Calculations on Tl3NbO4 [Pmn2_1] with HSE06 hybrid DFT yield a computed least direct gap of 3.67 eV and a density of 6.97 g/cm³.